Simulation summary

At the r2SCAN level, Nb5O12F (Pmma, #51) shows a gap slope with pressure of 10.0 meV/GPa, a calculated gap slope with log volume of -1.98 eV and a hydrostatic bulk modulus of 198 GPa.

At the r2SCAN+U level, CaLaCrSnO6 (Pc, #7) shows a gap slope with pressure of 19.6 meV/GPa, a calculated gap slope with log volume of -3.48 eV, a calculated least direct gap slope with log volume of -3.40 eV, a log moment slope with log volume of 0.14 and a hydrostatic bulk modulus of 177 GPa.

At the r2SCAN+rVV10 level, C16H4N2S2F6 (P-1) shows a gap slope with pressure of -40.8 meV/GPa, a calculated gap slope with log volume of 0.56 eV, a calculated least direct gap slope with log volume of 0.27 eV and a hydrostatic bulk modulus of 13.7 GPa.

According to r2SCAN+rVV10, CaZn2Sb2 (P-3m1, #164) has a gap slope with pressure of 38.3 meV/GPa, a calculated gap slope with log volume of -2.00 eV, a calculated least direct gap slope with log volume of -2.00 eV and a hydrostatic bulk modulus of 52.3 GPa.

According to r2SCAN, Cu2CdGeTe2S2 (Fmm2) has a gap slope with pressure of 41.0 meV/GPa, a calculated gap slope with log volume of -2.49 eV, a calculated least direct gap slope with log volume of -2.49 eV and a hydrostatic bulk modulus of 60.6 GPa.

At the r2SCAN+rVV10 level, cubic perovskite CsCdCl3 shows a gap slope with pressure of 47.4 meV/GPa, a calculated gap slope with log volume of -1.82 eV, a calculated least direct gap slope with log volume of -4.61 eV and a hydrostatic bulk modulus of 38.5 GPa.

At the r2SCAN+rVV10 level, Eu4OCl6 (P63mc) shows a gap slope with pressure of 59.0 meV/GPa, a calculated gap slope with log volume of -2.56 eV, a calculated least direct gap slope with log volume of -2.62 eV, a log moment slope with log volume of 0.01 and a hydrostatic bulk modulus of 43.4 GPa.

At the r2SCAN level, AgAuO2 (P2_1/c, #14) shows a gap slope with pressure of -2.7 meV/GPa, a calculated gap slope with log volume of 0.20 eV, a calculated least direct gap slope with log volume of -0.48 eV and a hydrostatic bulk modulus of 73.1 GPa.

At the r2SCAN level, Ca2Zn2As3 (C2/m) shows a gap slope with pressure of 12.6 meV/GPa, a calculated gap slope with log volume of -0.75 eV, a calculated least direct gap slope with log volume of -0.44 eV and a hydrostatic bulk modulus of 59.6 GPa.

According to r2SCAN, Pb3Ga3Ge2SbO14 (P321) has a gap slope with pressure of -1.8 meV/GPa, a calculated gap slope with log volume of 0.19 eV and a hydrostatic bulk modulus of 107 GPa.

At the r2SCAN+rVV10 level, C8H8HoNO9 (P-1) (remark: 4f levels left out) shows a gap slope with pressure of -12.8 meV/GPa, a calculated gap slope with log volume of 0.32 eV, a calculated least direct gap slope with log volume of 0.70 eV and a hydrostatic bulk modulus of 25.3 GPa.

According to r2SCAN, α-B6O has a gap slope with pressure of 11.7 meV/GPa, a calculated gap slope with log volume of -2.74 eV, a calculated least direct gap slope with log volume of -2.74 eV and a hydrostatic bulk modulus of 234 GPa. Experimentally, it has a bulk modulus of 223 GPa (ceramic, 298 K, with <1% boron, extrapolated to zero porosity).

At the r2SCAN level, BaCaV2O7 (Pnma, #62) shows a gap slope with pressure of 2.1 meV/GPa, a calculated gap slope with log volume of -0.11 eV, a calculated least direct gap slope with log volume of -0.24 eV and a hydrostatic bulk modulus of 54.0 GPa.

According to r2SCAN, ZrTi2Pt4Sb4 (I-42m, #121) has a gap slope with pressure of 1.1 meV/GPa, a calculated gap slope with log volume of -0.14 eV, a calculated least direct gap slope with log volume of -0.38 eV and a hydrostatic bulk modulus of 129 GPa.

According to r2SCAN+U, BaNdFe2O5 (P4/mmm, #123) (remark: 4f levels left out; 4f moments left out) has a gap slope with pressure of 29.7 meV/GPa, a calculated gap slope with log volume of -4.16 eV, a calculated least direct gap slope with log volume of -4.44 eV, a log moment slope with log volume of 0.05 and a hydrostatic bulk modulus of 140 GPa.

At the r2SCAN level, Zr3Ni3Sb4 (I-43d) shows a gap slope with pressure of 1.1 meV/GPa, a calculated gap slope with log volume of -0.14 eV, a calculated least direct gap slope with log volume of -1.27 eV and a hydrostatic bulk modulus of 128 GPa.

At the r2SCAN level, ZnScRhO4 (Imma, #74) shows a gap slope with pressure of 8.7 meV/GPa, a calculated gap slope with log volume of -1.55 eV, a calculated least direct gap slope with log volume of -1.55 eV and a hydrostatic bulk modulus of 178 GPa.

According to r2SCAN+rVV10, Na3AsSe3 (P213) has a gap slope with pressure of -12.8 meV/GPa, a calculated gap slope with log volume of 0.30 eV, a calculated least direct gap slope with log volume of 0.44 eV and a hydrostatic bulk modulus of 23.2 GPa.

At the r2SCAN+rVV10 level, Se (P3221) shows a gap slope with pressure of -113 meV/GPa, a calculated gap slope with log volume of 1.63 eV, a calculated least direct gap slope with log volume of 1.95 eV and a hydrostatic bulk modulus of 14.5 GPa. As measured, Se (phase not stated) has a bulk modulus of 9.1 GPa (298 K, isothermal).

According to r2SCAN, CsHSO4 (P2_1/c, #14) has a gap slope with pressure of 229 meV/GPa, a calculated gap slope with log volume of -4.02 eV, a calculated least direct gap slope with log volume of -4.02 eV and a hydrostatic bulk modulus of 17.5 GPa.

At the r2SCAN level, CaAl2Si2O8 (P-3c1, #165) shows a gap slope with pressure of 41.1 meV/GPa, a calculated gap slope with log volume of -4.30 eV, a calculated least direct gap slope with log volume of -4.30 eV and a hydrostatic bulk modulus of 105 GPa. Measurements on CaAl2Si2O8 (anorthite, P-1) find a bulk modulus of 80 GPa (single crystal, high-pressure X-ray diffraction).

According to r2SCAN+rVV10, C4H7N8NaO3 (P-1, #2) has a gap slope with pressure of -67.7 meV/GPa, a calculated gap slope with log volume of 1.55 eV, a calculated least direct gap slope with log volume of 1.31 eV and a hydrostatic bulk modulus of 22.9 GPa.

According to r2SCAN, Ba4ZnTiTa2O12 (I4_1/amd, #141) has a gap slope with pressure of -18.6 meV/GPa, a calculated gap slope with log volume of 2.94 eV and a hydrostatic bulk modulus of 158 GPa.

At the r2SCAN+rVV10 level, CsCu2Cl3 (Cmcm) shows a gap slope with pressure of 23.1 meV/GPa, a calculated gap slope with log volume of -0.36 eV, a calculated least direct gap slope with log volume of -0.36 eV and a hydrostatic bulk modulus of 15.6 GPa.